stack of two LuHCl monolayers / r²SCAN+rVV10 / ideal work of separation 0.239 J/m² / interlayer shear stiffness 12.5 GPa/nm / vertical distance between the layers' facing surface atoms 3.002 Å
ruthenium dioxide (110) contact to platinum dioxide (110) / r²SCAN+rVV10 with HSE06 band edges (remark: this method failed a lab check: a barrier's change between two metals on one substrate) / n-type Schottky barrier height 0.87 eV / p-type Schottky barrier height 1.25 eV